Within RPBE//rev-vdW-DF2, Al(CH3) adlayer on the Ru(0001) surface (periodic surface cell of 1.02 square nanometres) (remark: not checked against measurements) is found to have an integral formation energy per adsorbate at 1.0 nm⁻², Al(s)/CH4(g)/H2(g) references of -0.64 eV, an integral formation energy per adsorbate at 5.9 nm⁻², Al(s)/CH4(g)/H2(g) references of -0.75 eV, an integral formation energy per adsorbate at 6.9 nm⁻², Al(s)/CH4(g)/H2(g) references of -0.72 eV, an integral formation energy per adsorbate at 8.8 nm⁻², Al(s)/CH4(g)/H2(g) references of -0.48 eV, an integral formation energy per adsorbate at 9.8 nm⁻², Al(s)/CH4(g)/H2(g) references of -0.29 eV and an integral formation energy per adsorbate at 11.8 nm⁻², Al(s)/CH4(g)/H2(g) references of 0.24 eV. Within optB88-vdW//rev-vdW-DF2, an adlayer of CoCp on Al/Co-terminated CoAl(110) (1.6 nm² cell) (remark: not checked against measurements) is found to have an integral formation energy per adsorbate at 0.6 nm⁻², Co(s)/CH4(g)/H2(g) references of 4.85 eV, an integral formation energy per adsorbate at 2.5 nm⁻², Co(s)/CH4(g)/H2(g) references of 4.88 eV and an integral formation energy per adsorbate at 3.1 nm⁻², Co(s)/CH4(g)/H2(g) references of 5.02 eV. Within rev-vdW-DF2, a layer of adsorbed SiH on Si-terminated C49 TiSi2(021) (lattice parameters a < c < b) (periodic surface cell of 1.36 square nanometres) (remark: not checked against measurements; the surface itself rearranges) is found to have a mean reaction energy per adsorbate for forming the adlayer from SiH4(g) and H2(g), at 11.1 nm⁻² of -0.35 eV. acetylacetonate adsorbates on molybdenum (111) (1.55 nm² cell, acac: acetylacetonate) was studied in optB88-vdW//rev-vdW-DF2 (remark: not checked against measurements), where its integral formation energy per adsorbate at 0.6 nm⁻² coverage, vs. CH4(g), H2O(g) and H2(g) equals 2.17 eV, its integral formation energy per adsorbate at 1.9 nm⁻² coverage, vs. CH4(g), H2O(g) and H2(g) equals 2.07 eV, its integral formation energy per adsorbate at 2.6 nm⁻² coverage, vs. CH4(g), H2O(g) and H2(g) equals 2.26 eV, its integral formation energy per adsorbate at 3.2 nm⁻² coverage, vs. CH4(g), H2O(g) and H2(g) equals 2.52 eV and its integral formation energy per adsorbate at 3.9 nm⁻² coverage, vs. CH4(g), H2O(g) and H2(g) equals 2.85 eV. Within optB88-vdW//rev-vdW-DF2, an adlayer of CuCp on Al-terminated θ-CuAl2(001) (periodic surface cell of 1.46 square nanometres) (remark: not checked against measurements) is found to have an integral formation energy per adsorbate at 4.8 nm⁻², Cu(s)/CH4(g)/H2(g) references of 5.71 eV and an integral formation energy per adsorbate at 5.5 nm⁻², Cu(s)/CH4(g)/H2(g) references of 5.96 eV. Within RPBE//rev-vdW-DF2, Ni(111) with an adlayer of F atoms (periodic surface cell of 0.85 square nanometres) (remark: not checked against measurements) is found to have an integral formation energy per adsorbate at 16.5 nm⁻², referred to gaseous F2 of -1.93 eV and an integral formation energy per adsorbate at 18.9 nm⁻², referred to gaseous F2 of -1.76 eV. CH2CHCH2 adlayer on the Ir(211) surface (periodic surface cell of 1.09 square nanometres) was studied in RPBE//rev-vdW-DF2, where its mean reaction energy per adsorbate for forming the adlayer from CH4(g) and H2(g), at 0.9 nm⁻² equals 1.87 eV, its mean reaction energy per adsorbate for forming the adlayer from CH4(g) and H2(g), at 1.8 nm⁻² equals 1.93 eV, its mean reaction energy per adsorbate for forming the adlayer from CH4(g) and H2(g), at 2.7 nm⁻² equals 2.10 eV, its mean reaction energy per adsorbate for forming the adlayer from CH4(g) and H2(g), at 3.7 nm⁻² equals 2.55 eV, its mean reaction energy per adsorbate for forming the adlayer from CH4(g) and H2(g), at 4.6 nm⁻² equals 3.06 eV and its mean reaction energy per adsorbate for forming the adlayer from CH4(g) and H2(g), at 5.5 nm⁻² equals 3.49 eV. Within optB88-vdW//rev-vdW-DF2, an adlayer of dmap on Si-terminated NiSi2(111) (1.54 nm² cell, dmap: 1-dimethylamino-2-propoxide) (remark: not checked against measurements; the surface itself rearranges; a forced packing, past saturation) is found to have an adlayer energy of formation normalised per adsorbate, 5.2 adsorbates per nm², reference gases CH4, H2O, NH3 and H2 of 4.01 eV and an adlayer energy of formation normalised per adsorbate, 5.9 adsorbates per nm², reference gases CH4, H2O, NH3 and H2 of 4.90 eV. SiH3 adsorbed on Si-terminated tetragonal MoSi2(112) (periodic surface cell of 1.24 square nanometres) was studied in r2SCAN+rVV10//rev-vdW-DF2 (remark: not checked against measurements; the surface itself rearranges), where its mean reaction energy per adsorbate for forming the adlayer from SiH4(g) and H2(g), at 8.1 nm⁻² equals -0.36 eV. an adlayer of CH3O on Si-terminated NbSi2(10-12) (1.53 nm² cell) was studied in optB88-vdW//rev-vdW-DF2 (remark: not checked against measurements; the surface itself rearranges), where its integral formation energy per adsorbate at 7.8 nm⁻² coverage, vs. CH4(g), H2O(g) and H2(g) equals -0.16 eV, its integral formation energy per adsorbate at 8.5 nm⁻² coverage, vs. CH4(g), H2O(g) and H2(g) equals -0.10 eV, its integral formation energy per adsorbate at 9.1 nm⁻² coverage, vs. CH4(g), H2O(g) and H2(g) equals 0.00 eV and its integral formation energy per adsorbate at 11.7 nm⁻² coverage, vs. CH4(g), H2O(g) and H2(g) equals 0.33 eV. O adlayer on the Si-terminated TaSi2(10-12) surface (periodic surface cell of 1.53 square nanometres) was studied in r2SCAN+rVV10//rev-vdW-DF2 (remark: not checked against measurements; the surface itself rearranges; may be far too high, as forms that rebuild the surface were set aside), where its integral formation energy per adsorbate at 19.6 nm⁻², referred to gaseous O2 equals -3.86 eV. Within optB88-vdW//rev-vdW-DF2, HfN(100) slab with Hf/N termination and an adsorbed layer of Hf atoms (periodic surface cell of 1.03 square nanometres) (remark: not checked against measurements; lies above a mixture of thinner and denser layers in rev-vdW-DF2; the program warned about an electronic state) is found to have an adlayer formation energy per adsorbate at 1.9/nm², with bulk Hf as the reference state of 1.40 eV, an adlayer formation energy per adsorbate at 3.9/nm², with bulk Hf as the reference state of 0.86 eV, an adlayer formation energy per adsorbate at 5.8/nm², with bulk Hf as the reference state of 0.59 eV, an adlayer formation energy per adsorbate at 6.8/nm², with bulk Hf as the reference state of 0.51 eV, an adlayer formation energy per adsorbate at 7.8/nm², with bulk Hf as the reference state of 0.33 eV and an adlayer formation energy per adsorbate at 8.8/nm², with bulk Hf as the reference state of 0.20 eV. an adlayer of Al(CH3) on Pt(111) (1.29 nm² cell) was studied in r2SCAN+rVV10//rev-vdW-DF2 (remark: not checked against measurements; the surface itself rearranges; a forced packing, past saturation), where its integral formation energy per adsorbate at 10.9 nm⁻², Al(s)/CH4(g)/H2(g) references equals -1.23 eV. Within RPBE//rev-vdW-DF2, Rh(211) with an adlayer of N atoms (periodic surface cell of 1.07 square nanometres) (remark: the surface itself rearranges; may be far too high, as forms that rebuild the surface were set aside) is found to have an integral formation energy per adsorbate at 15.0 nm⁻², referred to gaseous N2 of 0.90 eV. Within optB88-vdW//rev-vdW-DF2, a layer of adsorbed CH on aluminum-terminated Al3Ti (110) (periodic surface cell of 1.4 square nanometres) (remark: not checked against measurements; the surface itself rearranges; at best metastable in rev-vdW-DF2; may be far too high, as forms that rebuild the surface were set aside) is found to have a mean reaction energy per adsorbate for forming the adlayer from CH4(g) and H2(g), at 9.3 nm⁻² of 1.46 eV. a layer of adsorbed CN on silicon-terminated CoSi2 (111) (periodic surface cell of 1.12 square nanometres) was studied in RPBE//rev-vdW-DF2 (remark: not checked against measurements), where its integral formation energy per adsorbate at 0.9 nm⁻² coverage, vs. CH4(g), NH3(g) and H2(g) equals 3.03 eV, its integral formation energy per adsorbate at 3.6 nm⁻² coverage, vs. CH4(g), NH3(g) and H2(g) equals 2.98 eV, its integral formation energy per adsorbate at 5.4 nm⁻² coverage, vs. CH4(g), NH3(g) and H2(g) equals 3.01 eV, its integral formation energy per adsorbate at 8.1 nm⁻² coverage, vs. CH4(g), NH3(g) and H2(g) equals 3.06 eV and its integral formation energy per adsorbate at 9.0 nm⁻² coverage, vs. CH4(g), NH3(g) and H2(g) equals 3.18 eV. an adlayer of Cp on Si-terminated ZrSi2(021) (axes c < a < b) (periodic surface cell of 1.53 square nanometres) was studied in r2SCAN+rVV10//rev-vdW-DF2 (remark: not checked against measurements), where its mean reaction energy per adsorbate for forming the adlayer from CH4(g) and H2(g), at 0.7 nm⁻² equals 5.70 eV, its mean reaction energy per adsorbate for forming the adlayer from CH4(g) and H2(g), at 1.3 nm⁻² equals 5.72 eV, its mean reaction energy per adsorbate for forming the adlayer from CH4(g) and H2(g), at 2.0 nm⁻² equals 5.83 eV, its mean reaction energy per adsorbate for forming the adlayer from CH4(g) and H2(g), at 2.6 nm⁻² equals 6.04 eV, its mean reaction energy per adsorbate for forming the adlayer from CH4(g) and H2(g), at 3.3 nm⁻² equals 6.18 eV and its mean reaction energy per adsorbate for forming the adlayer from CH4(g) and H2(g), at 3.9 nm⁻² equals 6.27 eV. Within optB88-vdW//rev-vdW-DF2, an adlayer of dmap on Al/Ni-terminated NiAl(110) (1.64 nm² cell, dmap: 1-dimethylamino-2-propoxide) (remark: not checked against measurements; the surface itself rearranges; at best metastable in rev-vdW-DF2; a forced packing, past saturation) is found to have an adlayer energy of formation normalised per adsorbate, 4.9 adsorbates per nm², reference gases CH4, H2O, NH3 and H2 of 3.95 eV. an adlayer of atomic Si on Si-terminated tetragonal WSi2(112) (periodic surface cell of 1.24 square nanometres) was studied in RPBE//rev-vdW-DF2 (remark: not checked against measurements; at best metastable in rev-vdW-DF2), where its mean reaction energy per adsorbate for forming the adlayer from SiH4(g) and H2(g), at 19.3 nm⁻² equals 0.36 eV. Within r2SCAN+rVV10//rev-vdW-DF2, P/PtSi(011), Si-terminated, axes b < a < c (periodic surface cell of 1.58 square nanometres) (remark: not checked against measurements) is found to have a mean reaction energy per adsorbate for forming the adlayer from PH3(g) and H2(g), at 0.6 nm⁻² of -0.16 eV, a mean reaction energy per adsorbate for forming the adlayer from PH3(g) and H2(g), at 2.5 nm⁻² of -0.58 eV, a mean reaction energy per adsorbate for forming the adlayer from PH3(g) and H2(g), at 5.1 nm⁻² of -0.56 eV, a mean reaction energy per adsorbate for forming the adlayer from PH3(g) and H2(g), at 7.6 nm⁻² of -0.55 eV and a mean reaction energy per adsorbate for forming the adlayer from PH3(g) and H2(g), at 10.1 nm⁻² of -0.46 eV. Within rev-vdW-DF2, the CH overlayer on NiSi(010) (mixed Ni/Si termination, b < a < c) (periodic surface cell of 1.16 square nanometres) (remark: not checked against measurements) is found to have a mean reaction energy per adsorbate for forming the adlayer from CH4(g) and H2(g), at 0.9 nm⁻² of 0.88 eV, a mean reaction energy per adsorbate for forming the adlayer from CH4(g) and H2(g), at 3.5 nm⁻² of 0.87 eV, a mean reaction energy per adsorbate for forming the adlayer from CH4(g) and H2(g), at 5.2 nm⁻² of 1.05 eV and a mean reaction energy per adsorbate for forming the adlayer from CH4(g) and H2(g), at 6.9 nm⁻² of 1.18 eV. Within optB88-vdW//rev-vdW-DF2, CHC* on Al-terminated γ-TiAl(110) (periodic surface cell of 1.37 square nanometres) (remark: not checked against measurements; the surface itself rearranges; at best metastable in rev-vdW-DF2) is found to have a mean reaction energy per adsorbate for forming the adlayer from CH4(g) and H2(g), at 11.7 nm⁻² of 3.02 eV. Within r2SCAN+rVV10//rev-vdW-DF2, the (111) facet of Al3Sc, Al/Sc-terminated, with adsorbed CH3O (periodic surface cell of 1.16 square nanometres) (remark: not checked against measurements; the surface itself rearranges; at best metastable in rev-vdW-DF2; may be far too high, as forms that rebuild the surface were set aside) is found to have an integral formation energy per adsorbate at 12.1 nm⁻² coverage, vs. CH4(g), H2O(g) and H2(g) of 0.22 eV. an adlayer of Cp on Sc/Si-terminated ScSi(010) (axes c < a < b) (periodic surface cell of 1.6 square nanometres) was studied in rev-vdW-DF2 (remark: not checked against measurements), where its mean reaction energy per adsorbate for forming the adlayer from CH4(g) and H2(g), at 0.6 nm⁻² equals 3.98 eV, its mean reaction energy per adsorbate for forming the adlayer from CH4(g) and H2(g), at 1.9 nm⁻² equals 4.00 eV, its mean reaction energy per adsorbate for forming the adlayer from CH4(g) and H2(g), at 2.5 nm⁻² equals 4.02 eV, its mean reaction energy per adsorbate for forming the adlayer from CH4(g) and H2(g), at 3.1 nm⁻² equals 4.18 eV, its mean reaction energy per adsorbate for forming the adlayer from CH4(g) and H2(g), at 3.8 nm⁻² equals 4.42 eV and its mean reaction energy per adsorbate for forming the adlayer from CH4(g) and H2(g), at 4.4 nm⁻² equals 4.55 eV. Within optB88-vdW//rev-vdW-DF2, an adlayer of CHC on Mo/N-terminated β-Mo2N(001) (1.08 nm² cell) (remark: not checked against measurements) is found to have a mean reaction energy per adsorbate for forming the adlayer from CH4(g) and H2(g), at 0.9 nm⁻² of 2.12 eV, a mean reaction energy per adsorbate for forming the adlayer from CH4(g) and H2(g), at 1.9 nm⁻² of 2.17 eV, a mean reaction energy per adsorbate for forming the adlayer from CH4(g) and H2(g), at 3.7 nm⁻² of 2.16 eV, a mean reaction energy per adsorbate for forming the adlayer from CH4(g) and H2(g), at 5.6 nm⁻² of 2.20 eV, a mean reaction energy per adsorbate for forming the adlayer from CH4(g) and H2(g), at 6.5 nm⁻² of 2.50 eV and a mean reaction energy per adsorbate for forming the adlayer from CH4(g) and H2(g), at 7.4 nm⁻² of 2.71 eV. Within RPBE//rev-vdW-DF2, an adlayer of Cp on N-terminated ε-TaN(10-11) (periodic surface cell of 1.12 square nanometres) (remark: not checked against measurements; lies above a mixture of thinner and denser layers in rev-vdW-DF2) is found to have a mean reaction energy per adsorbate for forming the adlayer from CH4(g) and H2(g), at 2.7 nm⁻² of 5.88 eV. an adsorbed layer of CN on Si-terminated MnP-type RhSi(011), indexed with b < a < c (periodic surface cell of 1.58 square nanometres) was studied in RPBE//rev-vdW-DF2 (remark: not checked against measurements; the surface itself rearranges; at best metastable in rev-vdW-DF2; may be far too high, as forms that rebuild the surface were set aside), where its integral formation energy per adsorbate at 12.6 nm⁻² coverage, vs. CH4(g), NH3(g) and H2(g) equals 3.86 eV. an adlayer of CH2CHCH2 on Ni-terminated δ-Ni2Si(100) (axes b < a < c) (1.05 nm² cell) was studied in r2SCAN+rVV10//rev-vdW-DF2 (remark: not checked against measurements), where its mean reaction energy per adsorbate for forming the adlayer from CH4(g) and H2(g), at 6.7 nm⁻² equals 3.25 eV. Within optB88-vdW//rev-vdW-DF2, a layer of adsorbed SiH3 on silicon-terminated Mo5Si3 (110) (periodic surface cell of 1.01 square nanometres) (remark: not checked against measurements) is found to have a mean reaction energy per adsorbate for forming the adlayer from SiH4(g) and H2(g), at 8.0 nm⁻² of -0.44 eV and a mean reaction energy per adsorbate for forming the adlayer from SiH4(g) and H2(g), at 9.0 nm⁻² of -0.27 eV. an adlayer of CoCp on Co(0001) (0.85 nm² cell) was studied in RPBE//rev-vdW-DF2 (remark: not checked against measurements; lies above a mixture of thinner and denser layers in rev-vdW-DF2), where its integral formation energy per adsorbate at 2.4 nm⁻², Co(s)/CH4(g)/H2(g) references equals 6.97 eV. the (100) facet of TiN, N/Ti-terminated, with adsorbed N(CH3)2 (periodic surface cell of 1.07 square nanometres) was studied in RPBE//rev-vdW-DF2 (remark: not checked against measurements; a forced packing, past saturation), where its integral formation energy per adsorbate at 6.5 nm⁻² coverage, vs. CH4(g), NH3(g) and H2(g) equals 3.53 eV. Within rev-vdW-DF2, an adlayer of OH on Co/Si-terminated CoSi(100) (1.17 nm² cell) (remark: not checked against measurements; the surface itself rearranges; at best metastable in rev-vdW-DF2) is found to have a mean reaction energy per adsorbate for forming the adlayer from H2O(g) and H2(g), at 11.9 nm⁻² of -0.57 eV and a mean reaction energy per adsorbate for forming the adlayer from H2O(g) and H2(g), at 15.4 nm⁻² of -0.30 eV.